Computed values

When TaNb2P3 (P-6m2) is calculated with GGA-PBE, the minimum optical phonon frequency ω$_{min}$ at the Γ point (imaginary modes negative) is 141.4 cm-1.
When NbZrN$_2$ (P4/mmm, no. 123) (-3% uniaxial deformation along [110], cell otherwise fixed) is calculated with PET-OMat-S (machine-learned potential), the minimum optical phonon frequency ω$_{min}$ at the Γ point (imaginary modes negative) is -81.65 cm-1.
We ran LDA on WZ indium(III) arsenide (+0.75% [1-100]/[11-20] shear strain) and found that its minimum optical phonon frequency ω$_{min}$ at the Γ point (imaginary modes negative) is 37.28 cm-1.
We ran WC on cubic rhenium trioxide ((110) in-plane biaxial strain of +0.5%) and found that its minimum optical phonon frequency ω$_{min}$ at the Γ point (imaginary modes negative) is 357.9 cm-1.
We ran EAM (force field) on L12 AgPt$_3$ (Pm-3m, no. 221) ((110) in-plane biaxial strain of +0.5%) and found that its minimum optical phonon frequency ω$_{min}$ at the Γ point (imaginary modes negative) is 100.2 cm-1.
We ran GGA-PBE on ordered NaTa$_{0.5}$Nb$_{0.5}$O$_3$ (R3, no. 146) and found that its minimum optical phonon frequency ω$_{min}$ at the Γ point (imaginary modes negative) is 64.23 cm-1.
When rutile VO2 (P42/mnm) is calculated with MACE-MPA-0 (machine-learned potential), the minimum optical phonon frequency ω$_{min}$ at the Γ point (imaginary modes negative) is 89.44 cm-1.
When hcp Ru (P63/mmc) (+1.5% biaxial strain in the (0001) plane) is calculated with PET-MAD-S 1.6 (machine-learned potential), the minimum optical phonon frequency ω$_{min}$ at the Γ point (imaginary modes negative) is 187.5 cm-1.
We ran MACE-MPA-0 (machine-learned potential) on NbRuO$_4$ (Cmmm, no. 65) and found that its minimum optical phonon frequency ω$_{min}$ at the Γ point (imaginary modes negative) is -98.87 cm-1.
We ran GGA-PBEsol on wurtzite gallium(III) phosphide (P6$_3$mc, no. 186) (+2.4% uniaxial deformation along [11-20], cell otherwise fixed) and found that its minimum optical phonon frequency ω$_{min}$ at the Γ point (imaginary modes negative) is 74.16 cm-1.
We ran GFN1-xTB (tight binding) on α-gallium(III) nitride and found that its minimum optical phonon frequency ω$_{min}$ at the Γ point (imaginary modes negative) is 97.08 cm-1.
When ordered K$_{1.5}$Li$_{0.5}$CrO$_4$ (P-3m1, no. 164) is calculated with GGA-PBEsol, the minimum optical phonon frequency ω$_{min}$ at the Γ point (imaginary modes negative) is 40.50 cm-1.
We ran LDA on Al$_2$NP (P-4m2, no. 115) (with the lattice vectors of Ga$_2$NP) and found that its minimum optical phonon frequency ω$_{min}$ at the Γ point (imaginary modes negative) is 213.5 cm-1.
We ran GGA-PBE on ordered Mg$_{0.25}$Zn$_{0.75}$S (Pmm2, no. 25) and found that its minimum optical phonon frequency ω$_{min}$ at the Γ point (imaginary modes negative) is 73.52 cm-1, its relative permittivity ε$_r$ (electronic contribution, averaged over directions) is 5.381 and its long-wavelength refractive index n$_∞$ averaged over polarisation directions is 2.320.
We ran GGA-PBE on YKS$_2$ (R-3m, no. 166) and found that its minimum optical phonon frequency ω$_{min}$ at the Γ point (imaginary modes negative) is 99.39 cm-1, its relative permittivity ε$_r$ (electronic contribution, averaged over directions) is 4.783, its long-wavelength refractive index n$_∞$ averaged over polarisation directions is 2.187 and its n$_e$ − n$_o$ is -0.284.
We ran MACE-MPA-0 (machine-learned potential) on In$_6$GeS (P-6m2, no. 187) and found that its minimum optical phonon frequency ω$_{min}$ at the Γ point (imaginary modes negative) is -47.83 cm-1.
When LaGeAs (I-4m2, no. 119) is calculated with MACE-MPA-0 (machine-learned potential), the minimum optical phonon frequency ω$_{min}$ at the Γ point (imaginary modes negative) is 35.87 cm-1.
When Zr$_4$O$_7$Te (Pmm2, no. 25) is calculated with MACE-MPA-0 (machine-learned potential) (remark: doubtful: it relaxed to a cell whose proportions differ from the given one's by over 8%), the minimum optical phonon frequency ω$_{min}$ at the Γ point (imaginary modes negative) is -143.6 cm-1.
We ran GGA-PBEsol on cotunnite-type barium chloride and found that its minimum optical phonon frequency ω$_{min}$ at the Γ point (imaginary modes negative) is 32.99 cm-1, its relative permittivity ε$_r$ (electronic contribution, averaged over directions) is 3.380 and its long-wavelength refractive index n$_∞$ averaged over polarisation directions is 1.838. In the lab, it shows a refractive index of 1.736 (α).
We ran GFN1-xTB (tight binding) on graphite (carbon) (P6$_3$/mmc, no. 194) ((0001) in-plane biaxial strain of +3%) (remark: doubtful: differences from other cells or methods may come from unequal k-meshes, smearings or other settings) and found that its minimum optical phonon frequency ω$_{min}$ at the Γ point (imaginary modes negative) is -27.42 cm-1.
When anti-litharge copper iodide (+1% uniaxial deformation along [110]) is calculated with r²SCAN+rVV10, the minimum optical phonon frequency ω$_{min}$ at the Γ point (imaginary modes negative) is -27.91 cm-1.
We ran MACE-MPA-0 (machine-learned potential) on InB2PAs2 (P3m1) and found that its minimum optical phonon frequency ω$_{min}$ at the Γ point (imaginary modes negative) is 56.49 cm-1.
When Ti$_2$AlCuO$_6$ (P4/mmm, no. 123) is calculated with SevenNet-0 (machine-learned potential), the minimum optical phonon frequency ω$_{min}$ at the Γ point (imaginary modes negative) is -319.2 cm-1.
When GeSi$_5$C$_6$ (P3m1, no. 156) is calculated with GGA-PBEsol, the minimum optical phonon frequency ω$_{min}$ at the Γ point (imaginary modes negative) is 119.8 cm-1, the relative permittivity ε$_r$ (electronic contribution, averaged over directions) is 7.313, the long-wavelength refractive index n$_∞$ averaged over polarisation directions is 2.704 and the n$_e$ − n$_o$ is 0.053.
When niobium monoxide (NbO) (Pm-3m, no. 221) ((001) in-plane biaxial strain of -1%) is calculated with GGA-PBE, the minimum optical phonon frequency ω$_{min}$ at the Γ point (imaginary modes negative) is 140.3 cm-1.
We ran PET-OMat-S (machine-learned potential) on ordered SnGe$_{0.5}$Si$_{1.5}$N$_4$ (Pm, no. 6) and found that its minimum optical phonon frequency ω$_{min}$ at the Γ point (imaginary modes negative) is 86.53 cm-1.
When ordered HgSe$_{0.75}$Te$_{0.25}$ (Cm, no. 8) is calculated with Stillinger-Weber (force field), the minimum optical phonon frequency ω$_{min}$ at the Γ point (imaginary modes negative) is 42.42 cm-1.
We ran GGA-PBEsol on Al$_2$Nb (I4/mmm, no. 139) (P = 9 GPa) and found that its minimum optical phonon frequency ω$_{min}$ at the Γ point (imaginary modes negative) is 248.5 cm-1.
When L10 FeNi (P4/mmm, no. 123) (P = 5 GPa) is calculated with GGA-PBEsol, the minimum optical phonon frequency ω$_{min}$ at the Γ point (imaginary modes negative) is 221.3 cm-1.
We ran GGA-PBE on Mg$_2$SbBr (R-3m, no. 166) and found that its minimum optical phonon frequency ω$_{min}$ at the Γ point (imaginary modes negative) is -35.01 cm-1.
We ran PBE+D3(BJ) on ordered GaSe$_{0.75}$S$_{0.25}$ (Pm, no. 6) and found that its minimum optical phonon frequency ω$_{min}$ at the Γ point (imaginary modes negative) is 58.28 cm-1.
We ran GGA-PBEsol on cuprite (copper(I) oxide) ((111) in-plane biaxial strain of +1.2%) and found that its minimum optical phonon frequency ω$_{min}$ at the Γ point (imaginary modes negative) is 59.90 cm-1.